Computed values

- fluorinated α-Al2O3(1-102), with 8.2 terminal F and 8.2 bridging F per nm², surface O atom (bonded to 4 Al; 2.4 Å below the surface's top heavy atom; one of 10 alike): r²SCAN+rVV10 (remark: the surface is metastable, as it has a lower form) shortest O–Al bond length 1.86 Å, O-Al bond length (max) 2.00 Å